First-principles data

complex of a Ga vacancy and 2 added H near the a-HfO2/a-InGa3Zn2O8 interface, a-InGa3Zn2O8 side of interface 1, d = 3.0 Å; HSE06 (remark: one site in one model; the defect moves or rebonds away from this site; includes a wider rearrangement of the stack; the passivant doesn't stay bonded at the defect; an unsure charge correction; not checked against measurements); binding energy (positive if bound) relative to 2 separate atoms of interstitial H 4.9 Å into the amorphous InGa3Zn2O8 (Fermi level at the VBM of amorphous InGa3Zn2O8): -1.92 eV